[r²SCAN with spin–orbit coupling] CrMnAlC (space group P-3m1, no. 164): orbital moment of Mn for c-axis magnetisation = 0.017 μ_B, mL(Mn) with spins along the a direction = 0.020 μ_B
[r²SCAN with spin–orbit coupling] Zr5Fe6Al (space group Immm): orbital magnetic moment of aluminum with spins along the b axis = -0.004 μ_B, orbital moment of Al for c-axis magnetisation = -0.003 μ_B
[r²SCAN with spin–orbit coupling] Mn2FeAl3 (space group P4/mmm, no. 123): orbital moment of Mn for c-axis magnetisation = 0.018 μ_B, orbital moment of Fe for c-axis magnetisation = 0.056 μ_B, mL(Mn) with spins along the a direction = 0.016 μ_B, mL(Fe) with spins along the a direction = 0.061 μ_B
[r²SCAN with spin–orbit coupling] Ti5Mn2Ga (space group I4/mmm): orbital moment of Mn for c-axis magnetisation = 0.013 μ_B, mL(Mn) with spins along the a direction = 0.014 μ_B
[r²SCAN with spin–orbit coupling] Ni5RuZn4 (space group P4/mmm, no. 123): orbital moment of Ru for c-axis magnetisation = 0.016 μ_B, mL(Ru) with spins along the a direction = 0.012 μ_B
[r²SCAN with spin–orbit coupling] V2CrCo3 (space group Cmmm, no. 65): orbital moment of Cr for c-axis magnetisation = -0.009 μ_B, mL(Cr) with spins along the a direction = -0.010 μ_B
[r²SCAN with spin–orbit coupling] TaCoIrCu (space group F-43m, no. 216): orbital moment of Ir for c-axis magnetisation = 0.041 μ_B, mL(Ir) with spins along the a direction = 0.036 μ_B
[r²SCAN with spin–orbit coupling] Rh2MnGa (space group P4/mmm, no. 123): orbital moment of Rh for c-axis magnetisation = -0.002 μ_B, orbital moment of Mn for c-axis magnetisation = 0.021 μ_B, orbital magnetic moment of rhodium with spins along the b axis = 0.002 μ_B, orbital magnetic moment of manganese with spins along the b axis = 0.019 μ_B
[r²SCAN with spin–orbit coupling] TiFePt3 (space group C2/c, no. 15): orbital contribution to the Ti magnetic moment with spins oriented along [0.18 0 1] = -0.019 μ_B, orbital contribution to the Fe magnetic moment with spins oriented along [0.18 0 1] = 0.063 μ_B, orbital magnetic moment of titanium with spins along the b axis = -0.009 μ_B, orbital magnetic moment of iron with spins along the b axis = 0.074 μ_B
[r²SCAN with spin–orbit coupling] YTiFe11C (space group Imm2, no. 44): mL(Y) with spins along the a direction = -0.007 μ_B, mL(Ti) with spins along the a direction = -0.018 μ_B, orbital magnetic moment of yttrium with spins along the b axis = -0.006 μ_B, orbital magnetic moment of titanium with spins along the b axis = -0.020 μ_B, orbital magnetic moment of carbon with spins along the b axis = -0.004 μ_B
[r²SCAN with spin–orbit coupling] MnNi2 (space group Cmcm, no. 63): mL(Mn) with spins along the a direction = 0.014 μ_B, orbital moment of Mn for c-axis magnetisation = 0.015 μ_B
[r²SCAN with spin–orbit coupling] CsGd(SeO4)2 (space group P-3, no. 147): orbital moment of Gd for c-axis magnetisation = 0.016 μ_B, mL(Gd) with spins along the a direction = 0.016 μ_B
[r²SCAN with spin–orbit coupling] FePt5 (space group P-62m): orbital moment of Fe for c-axis magnetisation = 0.065 μ_B, mL(Fe) with spins along the a direction = 0.070 μ_B
[r²SCAN with spin–orbit coupling] La6MnTe2 (space group P-62m): orbital moment of Mn for c-axis magnetisation = -0.009 μ_B, mL(Mn) with spins along the a direction = -0.017 μ_B
[r²SCAN with spin–orbit coupling] Zr4Mn2In5 (space group P2/m, no. 10): orbital contribution to the Mn magnetic moment with spins oriented along [0.04 0 1] = 0.002 μ_B, orbital magnetic moment of manganese with spins along the b axis = 0.005 μ_B
[r²SCAN with spin–orbit coupling] CoRhZnGe (space group F-43m, no. 216): orbital moment of Co for c-axis magnetisation = 0.038 μ_B, mL(Co) with spins along the a direction = 0.050 μ_B
[r²SCAN with spin–orbit coupling] MgVRh2 (space group Fm-3m, no. 225): mL(V) with spins along the a direction = 0.007 μ_B
[r²SCAN with spin–orbit coupling] MoCrNi6 (space group Fmmm, no. 69): mL(Cr) with spins along the a direction = 0.014 μ_B, orbital moment of Mo for c-axis magnetisation = 0.000 μ_B, orbital moment of Cr for c-axis magnetisation = -0.006 μ_B
[r²SCAN with spin–orbit coupling] SrCa2MnCl8 (space group P2/m): Mn orbital moment for magnetization along [104] = 0.004 μ_B, orbital contribution to the Mn magnetic moment with spins oriented along [1 0 −0.23] = 0.004 μ_B
[r²SCAN with spin–orbit coupling] Fe10GaAl5 (space group I422, no. 97): orbital moment of Ga for c-axis magnetisation = -0.004 μ_B, mL(Ga) with spins along the a direction = -0.002 μ_B
[r²SCAN with spin–orbit coupling] Cr2AlB6 (space group P6/mmm, no. 191): orbital moment of Cr for c-axis magnetisation = 0.000 μ_B, mL(Cr) with spins along the a direction = -0.015 μ_B
[r²SCAN with spin–orbit coupling] Ta2WCo9 (space group P4/mmm): orbital moment of Ta for c-axis magnetisation = -0.006 μ_B, orbital moment of W for c-axis magnetisation = 0.006 μ_B, mL(Ta) with spins along the a direction = -0.007 μ_B, mL(W) with spins along the a direction = 0.007 μ_B
[r²SCAN with spin–orbit coupling] Sr2MnPt3Si4 (space group P-4m2): orbital moment of Mn for c-axis magnetisation = 0.003 μ_B, mL(Mn) with spins along the a direction = 0.009 μ_B
[r²SCAN with spin–orbit coupling] Fe5Sb2 (space group Ibam, no. 72): orbital moment of Sb for c-axis magnetisation = 0.007 μ_B, mL(Sb) with spins along the a direction = 0.008 μ_B
[r²SCAN with spin–orbit coupling] NiRh4CuIn2 (space group P4/mmm, no. 123): orbital moment of Rh for c-axis magnetisation = 0.025 μ_B, Ni orbital moment for magnetization along [110] = 0.094 μ_B, Rh orbital moment for magnetization along [110] = 0.028 μ_B
[r²SCAN with spin–orbit coupling] MnSnVF6 (space group P-31c): orbital moment of Mn for c-axis magnetisation = 0.002 μ_B, Mn orbital moment for magnetization along [1 −1 0] = 0.002 μ_B
[r²SCAN with spin–orbit coupling] VFeZn (space group I4mm, no. 107): orbital moment of Fe for c-axis magnetisation = 0.054 μ_B, mL(Fe) with spins along the a direction = 0.054 μ_B
[r²SCAN with spin–orbit coupling] Ca3Ni7Pt2 (space group R-3m, no. 166): orbital moment of Pt for c-axis magnetisation = 0.039 μ_B, mL(Pt) with spins along the a direction = 0.058 μ_B
[r²SCAN with spin–orbit coupling] Sc2CrAl3 (space group R-3m, no. 166): orbital moment of Cr for c-axis magnetisation = -0.013 μ_B, mL(Cr) with spins along the a direction = -0.011 μ_B
[r²SCAN with spin–orbit coupling] CrTaO4 (space group C2/m, no. 12): orbital contribution to the Cr magnetic moment with spins oriented along [1 0 0.20] = -0.030 μ_B
[r²SCAN with spin–orbit coupling] CoRh3Ir4 (space group C2/m): orbital contribution to the Co magnetic moment with spins oriented along [−0.17 0 1] = 0.082 μ_B
[r²SCAN with spin–orbit coupling] Y2FePt9 (space group P4/mmm, no. 123): orbital moment of Fe for c-axis magnetisation = 0.070 μ_B, mL(Fe) with spins along the a direction = 0.053 μ_B